DFT results

cubic MgCu3O4 [Pm-3m] | r2SCAN (remark: doubtful: the cell and its end members may not have kept one structure) | energy of mixing ΔE_mix (reference states: MgO and CuO, both in space group Fm-3m) -20.74 meV/atom